Q: What does vdW-DF give for CaIn2 (P63/mmc) (remark: doubtful: it includes the strain energy of another functional's geometry)?
A: The formation energy is -0.42 eV/atom.

Q: What does r2SCAN+rVV10 give for S(N) (next to 2 Hf, 2 Ta and 2 Zr) in ordered Hf0.5Zr1.5TaN3 (Cm) (1 out of 18)?
A: The density of states within about 0.4 eV of the Fermi level is 0.339 states/eV per atom.